1. In2GaAlSb4 in Pm: PET-MAD-S 1.6 (machine-learned potential) (remark: without LO-TO splitting) highest zone-center phonon 303 cm-1